DFT results

We ran r2SCAN+rVV10 on BaCaZnP2 (Cmc21) and found that its E_f is -1.17 eV/atom.
When Hf4NbC2N3 (I4mm) is calculated with PET-OMAD-S (machine-learned potential), the E_f is -1.52 eV/atom.
When Na10LiCuAs4 (P2/m) is calculated with LDA (remark: doubtful: it includes the strain energy of another functional's geometry), the E_f is -0.41 eV/atom.
We ran vdW-DF-cx on a sheet of ordered In0.5Ga0.5Se (P3m1) (1 monolayer) and found that its E_f is -0.49 eV/atom.
We ran LAK on La2Ru3Ni (R-3m) (remark: doubtful: it includes the strain energy of another functional's geometry) and found that its E_f is -0.19 eV/atom.
When YScAlIn3Te6 (C2) is calculated with optB86b-vdW (remark: doubtful: it includes the strain energy of another functional's geometry), the E_f is -0.70 eV/atom.
When Mg2Cd5S5Se2 (Cm) is calculated with r2SCAN, the E_f is -1.02 eV/atom.
When Ti4Pd4Zn (I4/mmm) is calculated with HSE06 (remark: doubtful: it includes the strain energy of another functional's geometry), the E_f is -0.54 eV/atom.
When TaPt4 (I4/m) is calculated with r2SCAN+SOC (remark: doubtful: it includes the strain energy of another functional's geometry), the E_f is -0.58 eV/atom.
When Pb2CN2BrCl (Cm) is calculated with PET-OMAD-S (machine-learned potential), the E_f is -0.47 eV/atom.
When Mo2WMn6Si3 (C2/m) is calculated with HSE06, the E_f is 0.53 eV/atom.
We ran r2SCAN+D3(BJ)-ATM on BaAl4O7 (C2/c) and found that its E_f is -3.33 eV/atom.
When ordered PbS0.5Se0.5 (P4/nmm) is calculated with r2SCAN, the E_f is -0.68 eV/atom.
When Cd4STe3 (Pmn21) is calculated with LDA, the E_f is -0.43 eV/atom.
We ran r2SCAN+D3(BJ) on a sheet of HfTiV2Se8 (C2/m) (1 monolayer) and found that its E_f is -1.01 eV/atom.
We ran r2SCAN+D4 on InGa2AsSb2 (Imm2) and found that its E_f is -0.27 eV/atom.
When Ti2CrSi2 (P4/mbm) is calculated with r2SCAN, the E_f is -0.60 eV/atom.
We ran PBEsol on Cu8Sn (I4/mmm) and found that its E_f is 0.01 eV/atom.
We ran HSE06 on CuTa2O6 (Imm2) and found that its E_f is -2.39 eV/atom.
We ran vdW-DF2 on MnAg7AuCu2 (Cm) (remark: doubtful: it includes the strain energy of another functional's geometry) and found that its E_f is 0.23 eV/atom.
When CaMoO4 (P4/nbm) is calculated with r2SCAN, the E_f is -2.75 eV/atom. Measurements on CaMoO4 (I41/a) find a formation enthalpy of -369.5 kcal/mol (298 K).
We ran PBEsol on YCu4Al2 (I4/mmm) and found that its E_f is -0.36 eV/atom.
When Sr2Cd2P3 (C2/m) is calculated with PBEsol+D3(BJ) (remark: doubtful: it includes the strain energy of another functional's geometry), the E_f is -0.78 eV/atom.
We ran r2SCAN+SOC on Ba2CuZn (R3m) (remark: doubtful: it includes the strain energy of another functional's geometry) and found that its E_f is -0.12 eV/atom.
When Sr2SnBiO6 (Fm-3m) is calculated with PBEsol, the E_f is -2.00 eV/atom.
When Rh4PdGa5 (P4/mmm) is calculated with LDA (remark: doubtful: it includes the strain energy of another functional's geometry), the E_f is -0.65 eV/atom.
When ordered PbTe0.5Se0.5 (Pmmm) is calculated with GAM, the E_f is -0.37 eV/atom.
When MgRh4Se8 (F-43m) is calculated with PBEsol, the E_f is -0.47 eV/atom.
When SiGeBi6O14 (C2) is calculated with HSE06 (remark: doubtful: it includes the strain energy of another functional's geometry), the E_f is -1.27 eV/atom.
We ran PBEsol on Mo12Rh3Pb (Fm-3) and found that its E_f is 0.08 eV/atom.
We ran PET-OMat-S (machine-learned potential) on Sc6GeTe5 (C2/m) and found that its E_f is -1.12 eV/atom.
When a sheet of Nb2Se (P4/nmm) (1 monolayer) is calculated with r2SCAN+D3(BJ), the E_f is -0.54 eV/atom.